When MgSi(OH)6 in P1, No. 1 is calculated with r2SCAN, the ΔEf is -1.73 eV atom⁻¹. We ran r2SCAN+rVV10 on Ni3Sb2S2 in C2/m, No. 12 and found that its ΔEf is -0.35 eV atom⁻¹. We ran r2SCAN+rVV10 on BaHgGa in P6_3/mmc, No. 194 and found that its ΔEf is -0.52 eV atom⁻¹. When CoPdBr5 in C2/c is calculated with r2SCAN+rVV10, the ΔEf is -0.38 eV atom⁻¹. When Re2N in P6_3/mmc, No. 194 is calculated with r2SCAN, the ΔEf is -0.05 eV atom⁻¹. Measurements on Re2N (phase not stated) find a formation enthalpy of 1 kcal/mol (298 K). When TlInF2 in P2_1/m, No. 11 is calculated with r2SCAN+rVV10, the ΔEf is -1.90 eV atom⁻¹. When K3CuCl5 in C2/c is calculated with r2SCAN+rVV10, the ΔEf is -1.77 eV atom⁻¹. We ran r2SCAN+rVV10 on RaAgO2Br in Cmcm and found that its ΔEf is -1.47 eV atom⁻¹. We ran r2SCAN on BaUSb2N in P4/nmm, No. 129 and found that its ΔEf is -1.12 eV atom⁻¹. We ran PBE on SrCuF4 in R-3, No. 148 and found that its ΔEf is -2.67 eV atom⁻¹. When NaNdTe2 in R-3m, No. 166 is calculated with PBE, the ΔEf is -1.33 eV atom⁻¹. When ZrCrP in Pnma is calculated with r2SCAN, the ΔEf is -1.02 eV atom⁻¹.